Simulation summary

r2SCAN+rVV10 predicts that the reaction O-H* + MoO2Cl2 → O-MoO2Cl* + HCl at a full inhibitor layer of butanethiol (bound by BuSH + OH* → C4H9S* + H2O; 5.7 per nm²), less one molecule per cell, on model of the native oxide film on cobalt, wurtzite CoO(0001) with bridging OH at a surface density of 5.7 nm⁻² (simulation cell cross-section 1.40 nm²) (remark: not checked against measurements) has a reaction energy between isolated reactants and isolated products of -0.33 eV.
r2SCAN+rVV10 gives the reaction [C6H6N]* + Si2Cl6 → Cl* + [C6H6N]Si(SiCl3)Cl2* at a full inhibitor layer of aniline (bound by aniline → C6H6N* + ½ H2; 2.7 per nm²) on bare (110) face of tungsten (simulation cell cross-section 1.48 nm²) (remark: not checked against measurements) a reaction energy before product desorption, relative to the separated reactants of -1.05 eV.
optB88-vdW//r2SCAN+rVV10 predicts that the reaction RuO4 → RuO3* + O* at a full inhibitor layer of 2,2,6,6-tetramethyl-3,5-heptanedione (enol) (bound by Hthd → C11H19O2* + ½ H2; 1.7 per nm²) on clean TiN(100) surface (simulation cell cross-section 1.78 nm²) (remark: not checked against measurements; its electronic state is in doubt; other bonds change too) has a reaction energy before product desorption, relative to the separated reactants of -7.84 eV.
rev-vdW-DF2//r2SCAN+rVV10 predicts that the reaction Ta(NMe2)5 → Ta(NMe2)4* + NMe2* (Ta(NMe2)5 = pentakis(dimethylamido)tantalum) at a full inhibitor layer of acetic acid (bound by AcOH → C2H3O2* + ½ H2; 5.2 per nm²), less one molecule per cell, on bare cubic TaN(100), distorted (1.54 nm² cell) (remark: not checked against measurements; a product has no bond to the surface, and might desorb; its electronic state is in doubt; the ideal slab's distortion is peculiar to this cell) has a reaction energy before product desorption, relative to the separated reactants of -0.47 eV.